A neutral Ba interstitial in BaCoSi (P4/nmm) (24-atom cell, from the pure elements) was studied in MACE-MPA-0 (machine-learned potential), where its formation energy equals 1.96 eV.

Within HISS+SOC, a (001) slab of Nb8Pd (about 14 Å thick ({110} on the underlying cubic axes)) is found to have a work function of 4.67 eV.

Within MACE-MPA-0 (machine-learned potential), AgCu9 (Pmmm) is found to have a lowest optical phonon at the zone centre (negative if imaginary) of 45.43 cm⁻¹.

Within optB88-vdW, KN3 (R-3m) is found to have a formation energy of -0.35 eV per atom. Measurements on KN3 (I4/mcm) find a formation enthalpy of -0.33 kcal/mol.

Al5AsSe2Te2 (Immm) was studied in optB88-vdW, where its density of states within about 0.4 eV of the Fermi level equals 0.344 states/eV per atom.

Al2GaV5(1 0 0) surface (I4/mmm) (5.5 Å film) was studied in r2SCAN+SOC, where its density of states within about 0.2 eV of the Fermi level equals 0.887 states/eV per atom.

Within MACE-MPA-0 (machine-learned potential), FePtSb2Ti2(1 1 0) surface (I-42d) (6.4 Å film) is found to have a surface energy of 1.40 J/m².

CuTa3 (Pm-3n) was studied in r2SCAN+SOC, where its density of states within about 0.4 eV of the Fermi level equals 1.090 states/eV per atom.

pyrite-type N2Si(0 0 1) surface (11.1 Å film) was studied in TASK, where its computed smallest direct gap equals 4.840 eV.

Sc4Mo4B3C3 (P-1) was studied in DFT (PBEsol), where its density of states within about 0.4 eV of the Fermi level equals 0.484 states/eV per atom, its highest zone-centre vibration of the computed cell equals 708.3 cm⁻¹ and its energy of mixing from Sc2Mo2C3 and Sc2Mo2B3 in the C2/m structure equals 10.2 meV/atom.

Within HSE06 hybrid DFT, a neutral missing tellurium atom (site 1 of 2) in Ba2GeO2Te2 (P21/m) (28-atom cell, from the pure elements) (remark: doubtful: it includes the strain energy of another functional's geometry) is found to have a formation energy of 1.44 eV.

BaCa3N2Sb2Sr2 (Fmmm) was studied in r2SCAN+D3(BJ)-ATM, where its volume equals 25.9 Å³ per atom.

A neutral missing yttrium atom in AlCo3Ge4Y2 (P-4m2) (30-atom cell, from the pure elements) was studied in r2SCAN meta-GGA (remark: doubtful: it includes the strain energy of another functional's geometry), where its formation energy equals 4.37 eV.

Within HSE06+D3(BJ), Se6VZr2 (R-3) is found to have a largest spin moment on one atom of 1.190 μB.

Within HISS, CsF6Re(11-20) surface (R-3) (4.0 Å film) is found to have an ionization energy of 8.17 eV.

Germanium on the carbon site in C2CrO6Rb (R-3) (1 in 8) was studied in DFT-LDA, where its net spin moment of the cell equals 12 μB and its largest spin moment on one atom equals 3.035 μB.

Within HSE06 hybrid DFT, cobalt on the palladium site in Br6Fr2Pd (Fm-3m) (1 in 4) is found to have a computed widest gap near the Fermi level of 1.516 eV, a computed gap between filled and empty levels of 0.000 eV and a net spin moment of the cell of 1 μB.

Within DFT (PBEsol), Ag2S3Si(1 0 0) surface (Cmc21) (11.4 Å film) is found to have an electron affinity of 4.04 eV.

Mg2VO3 (Immm) was studied in PBEsol+DMFT, where its largest lasting moment of a d shell in the paramagnet equals 2.905 μB and its largest instantaneous moment of a d shell equals 2.982 μB.

Within GFN1-xTB (tight binding), a neutral F interstitial in GaB4P5 (Imm2) (30-atom cell) is found to have a computed gap between filled and empty levels of 0.000 eV.

Within HSE06 hybrid DFT, cesium on the francium site in CoF6Fr2 (Fm-3m) (12.5% Cs) (remark: doubtful: the run may have ended in a false, metastable or unconverged electronic or spin state) is found to have a computed widest gap near the Fermi level of 3.299 eV, a computed gap between filled and empty levels of 3.299 eV, a net spin moment of the cell of 4 μB and a largest spin moment on one atom of 1.148 μB.

Within PBEsol+U, Cu substituting for Mg in MgV2O6 (C2/c) (1 in 4) is found to have a net spin moment of the cell of 1 μB and a largest spin moment on one atom of 0.692 μB.

Within r2SCAN meta-GGA, a neutral silver antisite on the cobalt site in AgAl4Co2 (R-3m) (28-atom cell) is found to have a density of states within about 0.4 eV of the Fermi level of 0.435 states/eV per atom, a spin polarisation near the Fermi level of -29.70 %, a net spin moment of the cell of 6.11 μB and a largest spin moment on one atom of 1.101 μB.

Within vdW-DF3-opt1, La substituting for Nb in AlB2-type NbB2 (P6/mmm) (1 in 8) (remark: doubtful: it includes the strain energy of another functional's geometry) is found to have a substitution energy of 3.21 eV.